Computed values

| Compound | Symmetry | Case | Functional | Cell volume per atom [Å3/atom] |
|---|---|---|---|---|
| orthorhombic TiAl (titanium aluminide) | Pnma | - | PET-OMAD-S (machine-learned potential) | 15.9 |
| TiSn3SSe7 | P3m1 | - | vdW-DF-cx | 24.8 |
| tetragonal TiSiC2 | P-4m2 | +2.4% uniaxial strain along [100] | PET-OMAD-S (machine-learned potential) | 11.8 |
| AuGaSSe | R3m | - | r2SCAN+D3(BJ) | 23.6 |